Simulation summary

compound & symmetry & system & theory & remark & result \\
\hline
YCuAs & P-6m2 & - & SCAN & - & DOS within ~0.2 eV of E_F 0.427 states/eV per atom; mean Fermi speed 4.942 10⁵ m/s \\
CaZn & Pm-3m & - & PBEsol+SOC & - & DOS within ~0.4 eV of E_F 0.665 states/eV per atom \\
Sr2Lu2Cu2Se3S3 & Cm & - & WC & doubtful: it includes the strain energy of another functional's geometry & formation energy referenced to the Cmcm phases of SrLuCuSe3 and SrLuCuS3 4.433 meV atom⁻¹ \\
K2InBiBr6 & R3 & - & PET-OMat-S (machine-learned potential) & - & C44 6.10 GPa; Poisson's ratio (Voigt–Reuss–Hill average) 0.339; isotropic aggregate V_P 2.334 km s⁻¹; polycrystalline transverse sound velocity 1.152 km s⁻¹; θ_D^el 112.0 K \\
CaYSeS & R3m & [0001]–[1-100] shear strain: +3.6% & r2SCAN+rVV10 & - & DOS within ~0.2 eV of E_F 0.344 states/eV per atom; mean Fermi speed 6.349 10⁵ m/s; strain energy per atom 6.201 meV atom⁻¹; shear stress component 2.422 GPa \\
Pd4AgAu3 & R-3m & - & HISS & - & DOS within ~0.4 eV of E_F 0.371 states/eV per atom; formation energy referenced to the R-3m phases of PdAg and PdAu -12.22 meV atom⁻¹ \\
FeCo4Mn & P3m1 & - & SevenNet-l3i5 (machine-learned potential) & - & G_H 101.5 GPa; Hill-averaged Young's modulus 248.8 GPa; C11 302.3 GPa; C12 101.8 GPa; C13 70.14 GPa; C33 274.7 GPa \\
LuInAl2O6 & P-3m1 & - & r2SCAN+rVV10 & - & formation energy -3.10 eV/atom \\